First-principles data

TbAsS in Pnma, no. 62 / DFT-r2SCAN / occupation n_5d per Tb atom: 1.9 / occupation n_4s per As atom: 1.7 / DOS-weighted average of E − EF over occupied As 4s states: -10.94 eV / occupation n_4p per As atom: 3.4 / occupation n_3p per S atom: 4.7 / DOS-weighted average of E − EF over occupied S 3p states: -3.29 eV
Y3Rh2Cu intermetallic in P-3m1, no. 164 / DFT-r2SCAN / occupation n_4d per Y atom: 2.1 / DOS-weighted average of E − EF over occupied Y 4d states: -2.35 eV / occupation n_4d per Rh atom: 8.4 / DOS-weighted average of E − EF over occupied Rh 4d states: -2.42 eV / occupation n_3d per Cu atom: 9.7 / DOS-weighted average of E − EF over occupied Cu 3d states: -3.22 eV
Cs2SeOF4 in Cmcm, no. 63 / DFT-r2SCAN / occupation n_5p per Cs atom: 6.0 / band center ε_5p − E_VBM of occupied Cs states: -5.44 eV / occupation n_4p per Se atom: 2.0 / band center ε_4p − E_VBM of occupied Se states: -4.51 eV / occupation n_2p per O atom: 4.8 / band center ε_2p − E_VBM of occupied O states: -1.49 eV
VCrP2 in P-3m1 / DFT-r2SCAN / occupation n_3d per V atom: 4.0 / DOS-weighted average of E − EF over occupied V 3d states: -2.28 eV / occupation n_3d per Cr atom: 5.1 / DOS-weighted average of E − EF over occupied Cr 3d states: -2.57 eV / occupation n_3p per P atom: 3.8 / DOS-weighted average of E − EF over occupied P 3p states: -4.02 eV